Simulation summary

## coincidence interface of Ir(111) with Si-terminated 3C-SiC(111), matched at 4:3 surface cells, rotated by 30°, SiC strained by 1.9% and 1.9%
RPBE results
remark: the same calculation in r2SCAN missed its lab check; an idealized interface
work of adhesion: 3.81 J/m²

## L12 Al3Sc(111) / MnP-type NiSi(010) junction, listed from the bottom up, strained by up to 1.9%, each crystal's close-packed rows turned from the last one's by 14°
DFT-PBEsol results
remark: the same calculation in r2SCAN missed its lab check; an idealized interface
work of adhesion (between the lower Al3Sc and the upper NiSi): 2.88 J/m²

## L12 Al3Sc(111) / 7 atomic planes of Ti-terminated rock-salt TiN(111) / L12 Al3Sc(111) junction, listed from the bottom up, matched at 1:4:1 surface cells, strained by up to 2.3%, close-packed rows parallel, the two leads aligned
DFT-PBEsol results
remark: the same calculation in r2SCAN missed its lab check; an idealized interface
work of adhesion (between the TiN and the upper Al3Sc): 4.03 J/m²

## face-centred cubic Cu(111) contact with a 4-atomic-layer rocksalt-structure TiN(001) interlayer, listed from the bottom up, matched at 5:3:5 surface cells, strained by up to 2.3%, each crystal's close-packed rows turned from the last one's by 14° then 14°, the two leads twinned
DFT-r2SCAN results
remark: this method missed its lab check; an idealized interface
work of adhesion (between the TiN and the upper Cu): 1.35 J/m²

## bcc Mo(110) / 7 atomic planes of Ta-terminated WC-type TaN(0001) / bcc Mo(110) junction, listed from the bottom up, matched at 15:14:15 surface cells, strained by up to 0.9%, close-packed rows parallel
RPBE results
remark: the same calculation in r2SCAN missed its lab check; an idealized interface
work of adhesion (between the TaN and the upper Mo): 5.07 J/m²

## fcc Cu (bottom) / fcc Ir (top) interface on (001) planes, listed from the bottom up, coherent, strained by up to 3.8%, close-packed rows parallel
RPBE results
remark: the same calculation in r2SCAN missed its lab check; an idealized interface
work of adhesion (between the lower Cu and the upper Ir): 3.62 J/m²

## (111) fcc Cu / (11-20) R-3m CaSi₂ heterojunction, listed from the bottom up, matched at 12:1 surface cells, strained by up to 1.4%, each crystal's close-packed rows turned from the last one's by 1°
DFT-r2SCAN results
remark: this method missed its lab check; an idealized interface
work of adhesion (between the lower Cu and the upper CaSi2): 1.88 J/m²

## Mo2N (fcc metal with ordered N in half of its octahedral holes)(001) / hcp Ru(0001) junction, listed from the bottom up, matched at 6:17 surface cells, strained by up to 1.8%, each crystal's close-packed rows turned from the last one's by 4°
DFT-PBEsol results
remark: the same calculation in r2SCAN missed its lab check; an idealized interface
work of adhesion (between the lower Mo2N and the upper Ru): 3.83 J/m²

## the coincidence interface of NiAl(110) with N-terminated wurtzite AlN(000-1), matched at 8:11 surface cells, rotated by 12.4°, AlN strained by 3.7% and -2.7%
r²SCAN+rVV10 results
remark: the same calculation in r2SCAN missed its lab check; an idealized interface; the partner is strained, as a thick film wouldn't be; a lower structure may exist; depends a little on the partner's thickness
work of adhesion: 3.86 J/m²

## Cu(111) under a methylated silica monolayer that faces it with 4 hydroxyl groups per Si8O12 cell, a model of a low-k dielectric
rev-vdW-DF2 results
remark: not checked against measurements; an idealized interface
work of adhesion: 0.213 J/m²

## fcc Ag (bottom) / fcc Ir (top) interface on (111) planes, listed from the bottom up, matched at 12:13 surface cells, strained by up to 1.3%, each crystal's close-packed rows turned from the last one's by 16°
DFT-r2SCAN results
remark: this method missed its lab check; an idealized interface
work of adhesion (between the lower Ag and the upper Ir): 2.44 J/m²

## coherent interface of Rh(111) with Ru(0001), matched at 1:1 surface cells, rotated by 0°, Ru strained by -0.6% and -0.6%
DFT-r2SCAN results
remark: this method missed its lab check; an idealized interface
work of adhesion: 5.10 J/m²